- Ba5Sr4Mg (P4/mmm), (101) surface, 8.6 Å film: PBEsol work function 2.5 eV
- NiSiP2 (11-20) (P3m1), 8.6 Å thick film: r2SCAN+rVV10 work function 5.2 eV
- Ca5Ba4Se3Te6 (C2): LDA (remark: doubtful) effective mass of electrons 0.36 m0
- HgK4P2 (11-20) (R-3m), 5.6 Å thick film: r2SCAN theoretical band-gap energy 0.8 eV
- PtNi3La2Si4 (P-4m2): PBEsol mean atomic volume 16 Å3/atom
- Mo2Ti (I4/mmm): r2SCAN+SOC theoretical band-gap energy 0.0 eV
- MgCd7Te8 (R3m), Se substituting for Te (site 2 of 8), 1 in 24: HSE06 substitution energy E_sub -0.3 eV
- W3TaSSe7 (Cm), substitutional Te impurity at the Se site (Te(Se)) (site 4 of 7), dopant: Te, 7.14%: GFN1-xTB (tight binding) (remark: doubtful: the cells may differ in a second way, such as a distortion that only some of them made, so their differences needn't come from the stated change) density of states within about 0.4 eV of the Fermi energy 0.242 states/eV per atom
- ordered Sr0.5Ca1.5AuO2Cl (Pm): HSE06 Ca–neighbour distance averaged over the 3 closest atoms 2.262 Å, Sr–neighbour distance averaged over the 3 closest atoms 2.373 Å
- ordered PbSnSe0.5Te1.5 (10-10) (R-3m), 6.4 Å thick film: HSE12 electron affinity 4.2 eV
- CuPt6Zr (P4/mmm), neutral Zr vacancy (V(Zr)), 32-atom cell, chemical potentials of the pure elements: r2SCAN E_f 5.4 eV
- SnSiGeSe6 (C2): PET-MAD-S 1.6+D3(BJ) (machine-learned potential) transverse acoustic velocity vT in polycrystalline form 1.789 km s⁻¹, ΘD (elastic) 196.1 K
- Al2AuTi3 (Cmmm): EAM (force field) mean atomic volume 18 Å3/atom
- Ir3CoCu2Al6 (Pmm2), Au substituting for Cu (14-fold site), 1 in 8: MACE-MPA-0 (machine-learned potential) substitution energy E_sub 0.1 eV
- V2GeO6 (C2/m): PBEsol+DMFT highest long-lived on-site d-electron moment in the paramagnetic (PM) phase 0.918 μB, maximum equal-time d-shell moment 1.552 μB, quasiparticle mass enhancement 4.325
- ordered Na0.5Li2.5TeF (I4/mmm): WC bulk modulus K 42 GPa